[HSE06] O-vacancy defect with 2 added H near the interface of amorphous SiO2 on amorphous InGaZnO4, model 2, distance from interface 1 into the amorphous InGaZnO4: 3.2 Å (remark: one site in one model; a nearby site is lower; a lower state of another sort isn't counted; a lower structure may be missing; the passivant doesn't stay bonded at the defect; binding against interstitial H probably comes from the glass's unlike sites, not an attraction; the defect moves or rebonds away from this site; an unsure charge correction; its depth differs with its charge; not checked against measurements): binding energy (positive if bound) relative to 2 separate atoms of interstitial H 5.0 Å into the amorphous InGaZnO4, Fermi level at mid-gap of amorphous InGaZnO4 = 1.29 eV